| Crystal | System | Method | Remark | Quadrupole coupling C_Q of ¹¹⁵In [MHz] | Field-gradient asymmetry η |
|---|---|---|---|---|---|
| a-InGaZnO₄ at a low density of 4.75 g/cm³ | In atom (bonded to 5 O; to 6 O without the defect; 2.64 Å from the defect) at an O vacancy (charge 0; the missing O was bonded to 2 In, 1 Ga and 1 Zn; nearest metals Ga at 2.0 Å, Zn at 2.5 Å, In at 2.6 Å, In at 2.9 Å and Zn at 3.3 Å) | DFT-r2SCAN | such values missed their lab check, which had only other elements; a learned potential made the glass | 268 | 0.21 |